DFT results

[rVV10] PbSi5Se8 (No. 12): density of states within about 0.4 eV of the Fermi level = 0.328 states/eV per atom
[r2SCAN] Co3FeB2 (No. 42): formation energy = -0.23 eV per atom
[PBEsol] InAl3Ga2N6 (No. 1): onset of strong absorption (10 per μm) = 3.615 eV, reflectance at 589 nm = 19.65 %, refractive index at 589 nm = 2.593, extinction coefficient at 589 nm = 0.010, refractive index at 193 nm = 2.712, extinction coefficient at 193 nm = 1.527
[WC] RuPtCoAl3 (P4mm), +3% biaxial strain in the (001) plane: density of states within about 0.2 eV of the Fermi level = 0.336 states/eV per atom, spin polarisation near the Fermi level = 1.91 %, largest spin moment on one atom = 0.401 μB
[r2SCAN+D3(BJ)-ATM] C24H20Si (No. 114), -1% biaxial strain in the (110) plane: hole mass (harmonic mean over directions) = 2.652 m_e
[r2SCAN+rVV10] CrNa3Br6 (No. 163): computed band gap = 2.42 eV
[LDA] Sc4ZnC2Pb (No. 187): density of states within about 0.2 eV of the Fermi level = 0.767 states/eV per atom
[HSE06] Bi-I (remark: doubtful: the k-mesh, or the interpolation on it, may be too coarse): density of states within about 0.2 eV of the Fermi level = 0.046 states/eV per atom
[r2SCAN] Mo3Cr4 (No. 12), +1.5% biaxial strain in the (001) plane: lattice constant a = 9.082 Å, lattice constant b = 4.271 Å, lattice constant c = 4.901 Å, density = 8.704 g/cm³, mean distance to the nearest neighbour = 2.555 Å, shortest distance from Mo to its first shell of neighbours = 2.590 Å
[optB88-vdW] Sn6PdCu (No. 148): density of states within about 0.2 eV of the Fermi level = 0.419 states/eV per atom
[revTPSS] Mg6Te5Se (No. 12) (remark: doubtful): mean electron effective mass = 0.23 electron masses
[EAM (force field)] Fe3Co3Pd2 (P4mm), at 6 GPa: volume = 11.8 Å³ per atom
[TASK] HgAu2SiS2Se2 (No. 42): computed smallest direct gap = 0.352 eV
[PBEsol] BiGaCd2O6 (No. 146): volume = 12.3 Å³ per atom
[r2SCAN] TaNi5 (F-43m): lattice constant a = 6.517 Å, density = 11.38 g/cm³, mean distance to the nearest neighbour = 2.429 Å
[PET-OMAD-S (machine-learned potential)] CdZn2Y2 (No. 127): elastic constant C44 = 42.61 GPa, Poisson's ratio (Hill average) = 0.308, longitudinal speed of sound in a polycrystal = 3.999 km/s, transverse speed of sound in a polycrystal = 2.105 km/s, elastic Debye temperature = 250.9 K
[PBEsol+DMFT] PtRhFeV (No. 47), at 6 GPa: largest lasting moment of a d shell in the paramagnet = 1.101 μB, largest instantaneous moment of a d shell = 2.107 μB, mass enhancement of the quasiparticles = 1.959
[HISS] Co (No. 213), -1.2% biaxial strain in the (001) plane: computed band gap = 0.00 eV [experiment: unstrained Co (P63/mmc): band gap 0 eV (a metal, no gap)]
[PET-MAD-S 1.6 (machine-learned potential)] Hf3Zr3PtSb2 (P-62m) (remark: without LO-TO splitting): highest zone-center phonon frequency = 185 cm⁻¹
[rVV10] Ge10H16O5 (P1), at 2 GPa: volume = 12.8 Å³ per atom
[WC] Pd6NbTa (No. 187), +2% biaxial strain in the (11-20) plane: density of states within about 0.2 eV of the Fermi level = 0.516 states/eV per atom
[rigid-ion Morse (force field)] Cu2SrO2 (No. 141), +2.25% uniaxial strain along [110] (remark: doubtful: it relaxed to a cell whose proportions differ from the given one's by over 8%): volume = 13.8 Å³ per atom
[PBEsol] FeNbO3 (R-3c): net magnetic moment = 0.60 μB per atom
[PBEsol] CuBaTeF (No. 129) (remark: doubtful): mean electronic relative permittivity = 7.276, long-wavelength refractive index (mean over directions) = 2.697